Calculated properties

amorphous Ga2O3, O atom (bonded to 4 Ga; 3.40 Å from the defect) at interstitial H (charge +1; as a hydroxyl; nearest metals Ga at 2.3 Å, Ga at 2.6 Å, Ga at 2.7 Å, Ga at 2.8 Å and Ga at 2.9 Å) / HSE06 on r²SCAN geometries (remark: such values missed their lab check; a learned potential made the glass; includes a lasting rearrangement of the glass) / C_Q (e²qQ/h) of ¹⁷O: 2.19 MHz
gas-phase reaction AlH(CH3)Cl → AlH(CH3) + Cl / r²SCAN-D4//PBE0-D3(BJ) (remark: not checked against measurements) / ΔHr(T = 298 K): 500.3 kJ mol⁻¹
activated complex of the insertion SiH2I2(g) + SiCl2(g) → SiHCl2SiHI2(g), reaction path with 2S+1 = 1 / ωB97X-D3(BJ) / r(Si–H) for the bond being broken: 1.69 Å / Mayer bond order for the Si-H bond being cleaved: 0.44 / length of the forming Si–Si bond: 2.31 Å / MBO of the forming Si–Si bond: 0.88 / length of the forming Si–H bond: 1.74 Å / BO_Mayer(Si–H) of the forming bond: 0.48
elemental gallium [Cmce], DFT-r2SCAN optimised structure, a0 < c0 < b0 / LAK / vF (Fermi-surface average): 12.7 ×10⁵ m/s
the reaction 7 CoSi(s) + Co(Me-amd)2(g) → 4 Co2Si(s) + Si3N4(s) + 7/2 C(s) + 9/2 CH4(g), Me-amd: N,N'-dimethylacetamidinate / rev-vdW-DF2 (remark: this method missed its lab check, putting depositions too far uphill) / electronic energy of reaction: -9.24 eV / free energy of reaction, ΔGr, at 200 °C and a partial pressure of 1 bar for each gas: -10.96 eV / free energy of reaction, ΔGr, at 300 °C and a partial pressure of 1 bar for each gas: -11.24 eV / free energy of reaction, ΔGr, at 400 °C and a partial pressure of 1 bar for each gas: -11.51 eV
monoclinic (P21/c) ZrO2 with La on 6.25% of the cation sites and Mo on 3.12% of the cation sites, stress-free, one quasi-random Zr29La2MoO64 cell / r²SCAN+rVV10 (remark: not checked against measurements) / shortest pseudocubic lattice parameter: 5.160 Å / median of the three pseudocubic lattice parameters: 5.265 Å / length of the longest pseudocubic cell edge: 5.307 Å
amorphous SiO2 with 4.1 Si-CH3 groups/nm², C atom (bonded to 2 H, C and Al; one of 3 alike) of intact adsorbed AlEt3, adsorbed at a surface density of 0.69 × 10¹⁴ per cm² / PBEsol ΔSCF on r²SCAN+rVV10 geometries (remark: its lab check passed, but had no case like this; one small patch, and a learned potential made the glass; at best metastable, as a reacted form is lower) / EB(C 1s) (adsorbate-free surface E_vac = 0, calibrated to one experimental line): 287.73 eV
O-site F dopant in amorphous InGaZnO (In/Ga/Zn = 4/2/3), O site originally coordinated by Zn (1.94 Å) and three In (2.12, 2.24 and 2.28 Å) / DD-PBE0 (remark: a learned potential made the glass; not checked against measurements; one site in one model) / charge-state transition level (−/+) under the CBM: -0.10 eV
interstitial H in amorphous InGaZnO4 of low density (5.24 g/cm³), mean over sites, Fermi level at the conduction band minimum, against ½H2 / HISS (remark: a learned potential made the glass; not checked against measurements) / ΔEf (charge +1): -0.32 eV / q = -1 formation energy (hydride-only data for q = -1): 0.54 eV
hafnium zirconate [P-1], indium substitutional on hafnium (In_Hf), ordered alloy / r2SCAN / dNN(In–O) at q = +1: 2.09 Å / displacement of In from the lattice site in charge state +1: 0.21 Å / dNN(In–O) at q = 0: 2.11 Å / displacement of In from the lattice site in charge state 0: 0.11 Å / dNN(In–O) at q = -1: 2.10 Å / displacement of In from the lattice site in charge state -1: 0.05 Å
gas-phase DEA reaction Ti(O)H2 + e⁻ → Ti(O)H⁻ + H / B2GP-PLYP-D3(BJ)//ωB97X-D3(BJ) (remark: not checked against measurements) / minimum energy thermochemically required for the reaction at 0 K: 1.63 eV
Mo (110), bare, reaction C5H13O2Si* + H2O → C5H14O3Si + H* at a full inhibitor layer of trimethoxy(propyl)silane (bound by Si(nPr)(OMe)3 → SiC5H13O2* + CH2O* + ½ H2; 2.0 per nm²), 1.54 nm² supercell / optB88-vdW//r²SCAN+rVV10 (remark: r2SCAN+rVV10 missed its lab check on layers' densities and losses; a higher saddle may lie on the way; a lower path may exist) / activation barrier relative to the adsorbed state: 2.11 eV / ETS relative to the separated reactants: 1.63 eV